{"formula": "NaTi5Se8", "sg": "C2/m", "case": "neutral Se vacancy (site 4 of 4), 28-atom cell", "xc": "r2SCAN", "average outward displacement of the defect's nearest neighbors [angstrom]": 0.441, "maximum atomic displacement in the host lattice [angstrom]": 0.752}
{"formula": "cubic Pt7Cu", "sg": "Fm-3m", "case": "tin substitutional on copper (Sn_Cu), site fraction 1/4", "xc": "WC", "remark": "doubtful", "density of states N(E) averaged over approximately E_F ± 0.4 eV [states/eV per atom]": 1.097}
{"formula": "triclinic Y6SbP2Se3", "sg": "P-1", "case": "bromine substitutional on phosphorus (Br_P), site fraction 1/6", "xc": "vdW-DF-C09", "remark": "doubtful: it includes the strain energy of another functional's geometry", "substitution energy [eV]": 0.96}
{"formula": "beta-TaNO", "sg": "P21/c", "case": "(100) surface, 9.8 Å film", "xc": "HSEsol", "E_vac − E_CBM [eV]": 5.00}
{"formula": "orthorhombic ordered WGe0.5Si1.5", "sg": "Immm", "case": "(010) surface plane, 7.9 Å slab", "xc": "LDA", "remark": "doubtful: it includes the strain energy of another functional's geometry", "specific surface energy [J m-2]": 2.50}
{"formula": "rhombohedral Ca4MgTe5", "sg": "R-3m", "xc": "PET-MAD-S 1.6 (machine-learned potential)", "ΔE_f [eV per atom]": -1.75}
{"formula": "TiIr2Ga", "sg": "I4/mmm", "case": "(100) surface, 8.1 Å film", "xc": "HSE06", "remark": "doubtful: it includes the strain energy of another functional's geometry", "specific surface energy [J m-2]": 2.81}
{"formula": "tetragonal iron disilicide", "sg": "P4/mmm", "case": "zirconium substitutional on iron (Zr_Fe), site fraction 1/8", "xc": "PBEsol", "a-axis lattice constant [angstrom]": 2.745, "lattice constant c [angstrom]": 5.187, "doped-site bond distance d_avg, averaged over the 8 nearest neighbours [angstrom]": 2.583, "per-atom volume change ΔV/V_0 [%]": 6.900}
{"formula": "hexagonal ordered ScSe0.5S0.5", "sg": "P6_3/mmc", "case": "(11-20) surface plane, 9.2 Å slab", "xc": "SevenNet-l3i5 (machine-learned potential)", "specific surface energy [J m-2]": 0.85}
{"formula": "tetragonal Nb2W", "sg": "I4/mmm", "case": "(001) surface plane, 19.4 Å slab", "xc": "PBEsol", "specific surface energy [J m-2]": 2.80}
{"formula": "monoclinic HfZrW2C4", "sg": "C2/m", "case": "(010) surface plane, 7.9 Å slab", "xc": "HSE12s", "density of states N(E) averaged over approximately E_F ± 0.2 eV [states/eV per atom]": 0.322}
{"formula": "U2Ni2In", "sg": "P4/mbm", "case": "(100) surface, 11.2 Å film", "xc": "LDA", "remark": "doubtful", "specific surface energy [J m-2]": 1.86}